WReB in P-62m, no spin by PBE => formation energy per atom -0.17 eV per atom
AgIn3Te5 in C222 by r2SCAN => formation energy per atom -0.42 eV per atom
La4O4(O2)F2 in Cmm2 by r2SCAN => formation energy per atom -3.55 eV per atom
Hf2NbRe3 in Amm2 by r2SCAN => formation energy per atom -0.38 eV per atom
RbTlSe in P-43m by r2SCAN+rVV10 => formation energy per atom -0.82 eV per atom
CuMg3O4 in I4/mcm by r2SCAN => formation energy per atom -2.40 eV per atom
ZrNi2Al3 in P6/mmm by PBE => formation energy per atom -0.59 eV per atom
RhBi3 in Pnma by r2SCAN => formation energy per atom -0.12 eV per atom
Ag3Ni2Cl10 in C2/m by r2SCAN+U+rVV10 => formation energy per atom -0.69 eV per atom
CaB2C2 in I4/mcm by r2SCAN => formation energy per atom -0.43 eV per atom
Ag4In3Sn2 in P63/mmc by r2SCAN => formation energy per atom 0.03 eV per atom
PbSnF4 in P3121 by PBE => formation energy per atom -2.28 eV per atom
Rb4SnCl6 in R-3c by r2SCAN+rVV10 => formation energy per atom -2.01 eV per atom
CsBiF6 in Fm-3m by r2SCAN => formation energy per atom -2.38 eV per atom
Fe2NiBe4Si2 in Fddd by r2SCAN => formation energy per atom -0.27 eV per atom
ThGeO4 in I41/a by r2SCAN => formation energy per atom -3.01 eV per atom
BaAu2P4 in Fddd by r2SCAN => formation energy per atom -0.58 eV per atom
PrBi2O4I in P4/mmm by PBE => formation energy per atom -1.83 eV per atom
KNiMnF6 in Imma by r2SCAN+U => formation energy per atom -2.69 eV per atom
RuOF2 in C2221 by r2SCAN => formation energy per atom -1.63 eV per atom
GeAsTe in P-3m1 by r2SCAN+D4 => formation energy per atom -0.03 eV per atom
Cu2FeCrS4 in P1 by r2SCAN => formation energy per atom -0.62 eV per atom
RbBiCo2O6 in P312, spin polarization neglected by r2SCAN+rVV10 => formation energy per atom -1.35 eV per atom
SiOCl2 in C2/m by r2SCAN+D4 => formation energy per atom -1.88 eV per atom
SrSeS in Ima2 by r2SCAN+rVV10 => formation energy per atom -1.61 eV per atom
Na2CuFeO4 in I-4 by r2SCAN+U => formation energy per atom -1.40 eV per atom
ordered AsTe0.5Se0.5 in P21/m by vdW-DF-cx => formation energy per atom -0.02 eV per atom
CuHgSbSe2S in Cmc21 by r2SCAN+rVV10 => formation energy per atom -0.19 eV per atom
TlAcTe2 in Fm-3m by r2SCAN+rVV10 => formation energy per atom -1.27 eV per atom
Eu4MnS5 in I4/m by PBE => formation energy per atom -1.81 eV per atom
HfTa2IrGe in P4/nmm by PBE => formation energy per atom -0.52 eV per atom
ZnS2 in Pa-3 by r2SCAN => formation energy per atom -0.51 eV per atom